1. orthorhombic MnVW4Se12 (space group Amm2): r2SCAN+rVV10 highest magnetic moment on any atom 2.36 μB, μ_0M_s 0.02 T, absolute spin polarisation at the Fermi level 28 %, energy gain of the FM state over the most stable alternative spin configuration 6 meV per magnetic atom